| Formula | Functional | Remark | Result |
|---|---|---|---|
| 0.09% Ta-doped Cu with 200 nm grains and Σ5(100) twist GBs | PBE | - | host diffusion activation energy QGB in the covered boundary 1.18 eV; segregation energy E_seg -0.638 eV |
| −1% strained Ru3Pd/Ru(0001) surface at 10 Pa and 25 °C | VASP (RPBE) | counted from water less hydrogen | ΔE_O -0.21 eV |